clean Si(001)-2×1 at an in-plane strain of +3.0%, reaction AsH3(g) → AsH2* + H* (dissociative adsorption) at the two atoms of one dimer (bare Si and bare Si), 2.51 nm² cell by transition-state theory on rev-vdW-DF2//r²SCAN+rVV10 (remark: r2SCAN+rVV10 missed its lab check on barriers) -> common logarithm of the rate constant in s⁻¹ for the adsorbed reactant to cross the barrier at 800 °C 10.6, common logarithm of the rate constant in s⁻¹ for the adsorbed reactant to cross the barrier at 1000 °C 11.0
H-covered Si(001)-2×1, strained by −3.0% in its plane, reaction Ge (second layer) + Si (top layer) → Ge (top layer) + Si (second layer) (direct exchange between the top two layers; the two bonded atoms swap places directly, with no adatom or vacancy to help), 2.22 nm² cell by transition-state theory on HSE06-D3(BJ)//r²SCAN+rVV10 with a ωB97M-V cluster correction (remark: not checked against measurements) -> log10 of k in 1/s for the activated step at a temperature of 400 °C -12.4, log10 of k in 1/s for the activated step at a temperature of 600 °C -6.3, log10 of k in 1/s for the activated step at a temperature of 800 °C -2.5, log10 of k in 1/s for the activated step at a temperature of 1000 °C 0.2
α-cristobalite SiO2(101) with 4.9 single Si-OH groups per nm², reaction Hf-O-H* + ZnEt2 → Hf-O-ZnEt* + C2H6 (next cycle's ligand exchange; following O-H* + HfCl4 → O-HfCl3* + HCl and then O-HfCl3* + H2O → O-HfCl2(OH)* + HCl and then O-HfCl2(OH)* + H2O → O-HfCl(OH)2* + HCl and then O-HfCl(OH)2* + H2O → O-Hf(OH)3* + HCl; the grafted Hf is bonded to one O and one OH of the surface), 1.63 nm² cell by transition-state theory on rev-vdW-DF2//r²SCAN+rVV10 (remark: r2SCAN+rVV10 missed its lab check on barriers) -> common logarithm of the rate constant in s⁻¹ for the adsorbed reactant to cross the barrier at 300 °C 7.5, common logarithm of the rate constant in s⁻¹ for the adsorbed reactant to cross the barrier at 400 °C 8.3